low-density a-InGaZnO₄ model with ρ = 4.75 g·cm⁻³, Zn atom (bonded to 4 O at 1.95 to 2.09 Å), undefected host, quenched structure no. 5 by LAK on r2SCAN geometries (remark: such values missed their lab check; a learned potential made the glass) => electric quadrupole interaction constant C_Q(⁶⁷Zn) 23.2 MHz